First-principles data

- clean Si(001)-2×1, band of the bend of SiH bonded to two Si and Sn (the lower in wavenumber of 2 such; one mode per cell) at the reacting site after the step SiH4(g) → SiH3* + H* (at the two atoms of one dimer (bare Si and bare Sn)), 2.4 nm² cell: r²SCAN+rVV10 (remark: not checked against measurements; this method's intensities are noisy on Si and Ge, and weak ones by twofold or more; the product may have lower forms) infrared band strength per cell for out-of-plane polarisation 0.1 km/mol
- low-cristobalite SiO₂(101) (single-silanol coverage: 4.9 nm⁻²), band of the bend of OH bonded to Si (mixed with the motion of the slab's own bonds; the 2nd highest in wavenumber of 3 such; one mode per cell) at the reacting site before the step Hf-O-H* + HfCl4 → Hf-O-HfCl3* + HCl (earlier: HfCl4 binds at O-H and loses Cl as HCl, then H2O replaces the grafted group's Cl with OH, releasing HCl (three times)), 1.6 nm² per periodic cell: DFT (PBEsol) (remark: not checked against measurements) infrared band strength per cell for out-of-plane polarisation 5.0 km/mol
- hydroxylated m-HfO₂(1̄11) (2.3 terminal OH and 2.3 μ-OH per nm²), band of the O-H stretch of OH bonded to two Hf (the lower in wavenumber of 2 such; one mode per cell) at the reacting site after the step O-HfCl3* + H2O → O-HfCl2(OH)* + HCl (earlier: HfCl4 binds at O-H and loses Cl as HCl), 1.3 nm² per periodic cell: DFT (PBEsol) (remark: not checked against measurements; the product may have lower forms; rough, from few k-points) IR intensity per cell summed over both in-plane directions 140 km/mol
- β-Si₃N₄(0001) covered with NH₂ (6.0 nm⁻²) and NH (6.0 nm⁻²), band of the antisymmetric N-H stretch of weakly hydrogen-bonded NH2 bonded to Si (4 modes per cell) at the reacting site before the step N-H* + SiMe3(NMe2) → N-SiMe2(NMe2)* + CH4, 1.5 nm² per periodic cell: r²SCAN+rVV10 (remark: not checked against measurements) infrared band strength per cell for out-of-plane polarisation 14 km/mol
- amorphous Al2O3 with 7.2 OH per nm², band of the bend of OH bonded to two Al (the highest in wavenumber of 6 such; one mode per cell), 1.1 nm² cell: DFT (PBEsol) (remark: not checked against measurements; one small patch, and a learned potential made the glass) infrared band strength per cell for out-of-plane polarisation 33 km/mol
- OH/H-terminated Ge(100)-(2×1) (one of each per dimer, all OH on the same side of the dimer row), band of the Ge-H stretch of GeH bonded to three Ge (one mode per cell) at the reacting site before the step O-H* + MoO2Cl2 → O-MoO2Cl* + HCl, 1.3 nm² per periodic cell: DFT (PBEsol) (remark: not checked against measurements) infrared band strength per cell for out-of-plane polarisation 16 km/mol
- hydroxylated MgO(111), with 13.1 bridging OH per nm², band of the O-H stretch of weakly hydrogen-bonded OH bonded to three Mg and Mo (2 modes per cell) at the reacting site after the step O-H* + MoO2Cl2 → O-MoO2Cl* + HCl, 0.9 nm² per periodic cell: rev-vdW-DF2 (remark: not checked against measurements; the product may have lower forms) infrared band strength per cell for out-of-plane polarisation 8.1 km/mol